We ran r²SCAN on Al_Si–C_O in α-quartz SiO₂ (C1 geometry, q = +1) and found that its carbon–oxygen bond distance in the defect center is 1.288 Å and its total spin magnetic moment is 0 Bohr magnetons.